pristine TiN (100) facet, surface Ti atom (bonded to 5 N, and to Cl of the adsorbate; 0.1 Å below the adsorbate-free surface's top heavy atom) beside intact adsorbed AlMe2Cl, coverage 0.86 per nm² by PBEsol ΔSCF on r²SCAN+rVV10 geometries (remark: its lab check passed, but had no case like this; its calibration, in a metal, may not carry over) => Ti 2p3/2 binding energy (referenced to the Fermi level, calibrated to one measured line) 454.82 eV
MIM structure with a monoclinic HfO₂(010) dielectric and TiN(001) electrodes, Ti atom (bonded to 5 N at 2.02 to 2.20 Å and 1 F at 2.17 Å; bonded to the added F; in the electrode's outer plane) at F on O's site (2.1 Å into the monoclinic HfO2(010) from the electrode's outer plane) in a stack by r²SCAN ΔSCF (remark: atoms' shifts narrowly missed their lab check; one small model of the interface; the stack has a lower, rebuilt form; includes a wider rearrangement of the stack; atoms move off their sites) => Ti 2p3/2 binding energy relative to the Fermi level, calibrated to one measured line 455.08 eV, Ti 2p binding energy shift with respect to the average peak position within the electrode without the defect -0.01 eV
pristine (001) facet of C54-type TiSi₂, surface Ti atom (bonded to 8 Si, and to N of the adsorbate; level with the adsorbate-free surface's top heavy atom) beside intact adsorbed NH3, coverage 0.64 per nm² by r²SCAN ΔSCF on r²SCAN+rVV10 geometries (remark: its lab check passed, but had no case like this; the thin slab distorts; the surface is metastable, as it has a lower form; its calibration, in a metal, may not carry over) => Ti 2p3/2 binding energy (referenced to the Fermi level, calibrated to one measured line) 454.01 eV
amorphous HfO2 and amorphous SiO2 between TiN(001) electrodes with 1.7 more O per nm², Ti atom (bonded to 1 F at 1.98 Å and 5 N at 2.03 to 2.22 Å; bonded to the added F; in the electrode's outer plane against the amorphous HfO2) at interstitial F (1.8 Å into the amorphous HfO2 from the electrode's outer plane) in a stack by PBEsol ΔSCF on r²SCAN geometries (remark: atoms' shifts narrowly missed their lab check; one small model of the interface; includes a wider rearrangement of the stack) => Ti 2p3/2 binding energy relative to the Fermi level, calibrated to one measured line 455.74 eV, Ti 2p binding energy shift with respect to the average peak position within the electrode without the defect 0.17 eV, initial-state contribution to the Ti 2p core-level shift relative to the mean line position inside the electrode without the defect 0.19 eV, ΔEB(Ti 2p), final-state component, with zero at the mean line inside the electrode of the defect-free stack -0.02 eV
clean Ir(111) surface, Ti atom (bonded to 4 N, and to Ir of the surface) of intact adsorbed Ti(NMe2)4, coverage 0.98 per nm² by RPBE ΔSCF on r²SCAN+rVV10 geometries (remark: its lab check passed, but had no case like this; its calibration, in a metal, may not carry over; less sure for a transition metal in a compound) => Ti 2p3/2 binding energy (referenced to the Fermi level, calibrated to one measured line) 455.11 eV
MIM structure with a monoclinic ZrO₂(010) dielectric and TiN(001) electrodes, Ti atom (bonded to 5 N at 2.07 to 2.20 Å and 1 O at 2.18 Å; in the electrode's outer plane) in a stack by r²SCAN ΔSCF (remark: atoms' shifts narrowly missed their lab check; one small model of the interface; the stack has a lower, rebuilt form; the stack's own moments are left out) => Ti 2p3/2 binding energy relative to the Fermi level, calibrated to one measured line 455.33 eV, Ti 2p chemical shift from the mean binding energy in the electrode interior 0.21 eV
o-phase Hf₀.₅Zr₀.₅O₂ MIM stack with TiN(111) as both electrodes, Ti atom (bonded to 5 N at 2.07 to 2.14 Å; 2.2 Å from the defect's centre; 2.3 Å into the electrode from the electrode's outer plane that the polarization points away from) at an N vacancy (3.5 Å into the electrode from the electrode's outer plane that the polarization points towards) in a stack by r²SCAN ΔSCF (remark: atoms' shifts narrowly missed their lab check; one small model of the interface; the stack's own moments are left out) => Ti 2p3/2 binding energy relative to the Fermi level, calibrated to one measured line 454.89 eV, Ti 2p binding energy shift with respect to the average peak position within the electrode without the defect -0.22 eV
NH₂- and NH-covered beta-phase Si₃N₄(0001) (6.0 and 6.0 per nm², respectively), Ti atom (bonded to 4 Br, and to N of the surface) of intact adsorbed TiBr4, coverage 0.67 per nm² by PBEsol ΔSCF on r²SCAN+rVV10 geometries (remark: its lab check passed, but had no case like this; its calibration, in a metal, may not carry over; less sure, as electrons probably drifted into a level that the hole pulls down; less sure for a transition metal in a compound) => titanium 2p3/2 ionisation energy referred to the adsorbate-free surface's vacuum level after calibration against a single measured line 460.81 eV
surface-fluorinated rutile TiO₂(110) (5.2 F_t and 5.2 F_br per nm²), surface Ti atom (bonded to F and 5 O; 1.8 Å below the surface's top heavy atom; one of 6 alike) by r²SCAN ΔSCF on r²SCAN+rVV10 geometries (remark: its lab check passed, but had no case like this; one of several forms of this termination; the surface is metastable, as it has a lower form; its calibration, in a metal, may not carry over; less sure for a transition metal in a compound) => vacuum-referenced Ti 2p3/2 core-level binding energy calibrated against one experimental peak 465.39 eV
hydroxylated monoclinic HfO2(-111), with 2.3 terminal OH and 2.3 bridging OH per nm², Ti atom (in Cl3Ti; bonded to 3 Cl, and to 2 O of the surface) of the adsorbed product of the step O-H* + TiCl4 → O-TiCl3* + HCl, coverage 0.76 per nm² by r²SCAN ΔSCF on r²SCAN+rVV10 geometries (remark: its lab check passed, but had no case like this; its calibration, in a metal, may not carry over; the product may have lower forms; less sure, as electrons probably drifted into a level that the hole pulls down; less sure for a transition metal in a compound) => titanium 2p3/2 ionisation energy referred to the adsorbate-free surface's vacuum level after calibration against a single measured line 462.65 eV